Simulation summary

compound; space group; system; functional; remark; energy relative to the Pm order with 44% unlike pairs [meV/atom]
ordered InP0.5As0.5; Pm, #6; -; PET-OMAD-S (machine-learned potential); -; -0.882
Ge4SSe2Te; Pm, #6; Pm order with 22% unlike pairs; MACE-MPA-0 (machine-learned potential); doubtful: it includes the strain energy of another functional's geometry; 3.778
Al2SbBi; Pm, #6; Pm order with 56% unlike pairs; PET-OMat-S (machine-learned potential); -; -1.778